Computed values

At the LDA level, Au1 In1 Mg1 (F-43m) shows an incompressibility of 81 GPa.

At the PET-OMAD-S (machine-learned potential) level, Co3 Pd1 Si4 (R3) shows an incompressibility of 214 GPa.

According to PBEsol, Na2La2SeS3 (Cm) has an incompressibility of 40 GPa.

According to PBEsol, langasite-type Ca3Al3Si2NbO14 has an incompressibility of 109 GPa.

According to PET-OMat-S (machine-learned potential), Ag1 V1 Zr1 (P4/nmm) has an incompressibility of 100 GPa.

At the PBEsol level, Al1 Rh1 Ti2 (P4/mmm) shows an incompressibility of 158 GPa.

At the PBEsol level, Mn1 Nb2 Ti3 (R-3m) shows an incompressibility of 162 GPa.

According to PET-MAD-S 1.6 (machine-learned potential), Mo1 Nb2 Ta1 (C2/m) has an incompressibility of 132 GPa.